Computed values

| Formula | Symmetry | Functional | Result |
|---|---|---|---|
| CaPd3P2 | C2/m | r2SCAN meta-GGA | bare intraband plasma frequency ħω_p 3.46 eV; lowest unscreened intraband plasma energy over electric-field directions 3.13 eV; lowest plasmon excitation energy 16.61 eV; plasmonic FOM (−Re ε/Im ε) at 633 nm 0.63; αs (opaque sample) 42 %; daylight transmittance of a 10 nm film 46 % |
| Ba2InReO6 | #225 | r2SCAN meta-GGA | mean Bader atomic volume of barium 21.7 Å³; mean Bader atomic volume of indium 10.8 Å³; mean Bader atomic volume of rhenium 10.1 Å³; mean Bader atomic volume of oxygen 12.6 Å³ |
| LaFePdSi2 | #119 | r2SCAN meta-GGA | max. atomic-sphere spin moment ms 2.71 μB |
| EuAu3(CN)6·3H2O | #193 | r2SCAN+rVV10 | B/G 3.68; longitudinal speed of sound 3.37 km/s; sound velocity vT (shear mode) 1.51 km/s; average speed of sound 1.70 km/s; θ_Debye 215 K; minimum lattice thermal conductivity 0.64 W/m-K |
| GaCrF4 | #15 | r2SCAN+U | effective mass of electrons 2.00 m0 |
| Ni7UO2(BO4)2(BO3)2 | #58 | r2SCAN+U | NN B–O separation 1.37 angstrom; NN U–O separation 1.92 angstrom; NN Ni–O separation 1.97 angstrom |
| BaLaF6 | #2 | r2SCAN meta-GGA | volume magnetization μ0M 0.091 T |
| NiRh2Zn | #119 | r2SCAN meta-GGA | electric field gradient Vzz at Ni 0.18 ×10²¹ V/m²; (Vxx − Vyy)/Vzz at the Ni site 0.00; unsigned quadrupole coupling constant (QCC) of Ni 0.694 MHz; highest Ni NQR frequency 0.347 MHz; electric field gradient Vzz at Zn 1.57 ×10²¹ V/m²; (Vxx − Vyy)/Vzz at the Zn site 0.00 |
| CsSr2PuCl8 | #47 | r2SCAN+rVV10 | effective density of states for holes at T = 300 K 6e+20 per cm³; ΔE to next VB (same spin) 0.23 eV; energy offset to the valence-band maximum of the other spin channel 1.23 eV |
| La2MnCuN | P4/mmm | r2SCAN meta-GGA | volume per atom 20.7 Å³/atom |
| Y3Mg3IrCuAl | #174 | r2SCAN meta-GGA | NN Mg–Cu separation 2.69 angstrom; NN Y–Ir separation 2.87 angstrom; NN Mg–Al separation 2.96 angstrom |
| NaSn4(PO4)3 | #161 | r2SCAN meta-GGA | mean Bader atomic volume of sodium 9.2 Å³; mean Bader atomic volume of tin 26.3 Å³; mean Bader atomic volume of phosphorus 2.8 Å³; mean Bader atomic volume of oxygen 16.8 Å³ |
| BaCaSi2 | #26 | r2SCAN meta-GGA | absorptive part of the interband relative permittivity at 0.5 eV 11; absorptive part of the interband relative permittivity at 0.75 eV 13; absorptive part of the interband relative permittivity at 1 eV 14; absorptive part of the interband relative permittivity at 1.25 eV 12; absorptive part of the interband relative permittivity at 1.5 eV 8.5; absorptive part of the interband relative permittivity at 2 eV 15 |
| Y4Ir3Ga16 | #123 | r2SCAN meta-GGA | ρ × λ (worst axis) 78.3 ×10⁻¹⁶ Ω m² |
| CsAg3Se2 | #12 | r2SCAN+rVV10 | C11 64.8 GPa; C12 23.0 GPa; C13 26.2 GPa; C22 63.6 GPa; C23 25.4 GPa; C33 48.9 GPa |
| CsKMo3O10 | #2 | r2SCAN meta-GGA | mean Bader atomic volume of cesium 36.1 Å³; mean Bader atomic volume of potassium 20.5 Å³; mean Bader atomic volume of molybdenum 9.5 Å³; mean Bader atomic volume of oxygen 16.7 Å³ |
| Sb4O5F2 | #14 | r2SCAN+rVV10 shifted to the HSE06 gap | photon energy hν at the 1 per micron onset of direct absorption 4.29 eV; calculated E_onset − Eg 0.43 eV; photon energy hν at the 10 per micron onset of direct absorption 4.59 eV; 589 nm absorption coefficient due to k-conserving transitions 0.00 per μm; theoretical maximum power conversion efficiency of a 0.5 μm thick solar cell from direct absorption 0.0 % |
| Hf3Pd2Si4 | #12 | r2SCAN meta-GGA | intensity reflection coefficient at 450 nm 48 %; intensity reflection coefficient at 550 nm 50 %; intensity reflection coefficient at 633 nm 52 %; intensity reflection coefficient at 650 nm 53 % |
| CsCaSb | #129 | r2SCAN+rVV10 | shear modulus G 9.1 GPa; modulus of elasticity 23.6 GPa; Poisson's ratio 0.30; mass per unit volume 3.83 g/cc; bulk modulus −V(∂P/∂V) 19.8 GPa; elastic anisotropy (universal index) 1.8 |
| Ca7Cu17O24 | #6 | r2SCAN meta-GGA | C11 69.8 GPa; C12 33.8 GPa; C13 48.6 GPa; C22 234 GPa; C23 86.8 GPa; C33 95.5 GPa |
| SrMgAg2Zn2 | #164 | r2SCAN meta-GGA | C11 108 GPa; C12 49.6 GPa; C13 28.6 GPa; C33 70.5 GPa; C44 17.0 GPa; C14 3.0 GPa |
| Ta2GeC | #194 | r2SCAN meta-GGA | plasma frequency 4.78 eV; Fermi velocity vF (rms) 6.55 ×10⁵ m/s; ρλ 15.2 ×10⁻¹⁶ Ω m²; minimum plasma energy ħω_p 4.53 eV; highest plasma frequency ωp in any direction 5.24 eV; product of resistivity and electron mean free path along the most favourable axis 12.9 ×10⁻¹⁶ Ω m² |
| Ba2AgO2Cl | R-3m | r2SCAN+rVV10 | electron mass m* in the basal (ab) plane 0.87 m0; c-axis electron effective mass 8.0 m0 |
| Ti3Mn2Rh | P4/mmm | r2SCAN meta-GGA | wavelength of the reflectance dip 490 nm; R_min at the reflectivity dip 51 % |